Formula	Case	Method	Remark	Quadrupole coupling C_Q of ⁶⁷Zn [MHz]	Field-gradient asymmetry η
amorphous InGaZnO4 quenched at 270 K/ps	Zn atom (bonded to 3 O; to 4 O without the defect; 1.74 Å from the defect) at an O vacancy (charge 0; the missing O was bonded to 2 In and 1 Zn; nearest metals Zn at 1.7 Å, In at 1.8 Å, In at 2.3 Å, Ga at 3.2 Å and Ga at 3.2 Å)	r2SCAN	such values missed their lab check; a learned potential made the glass	11.9	0.25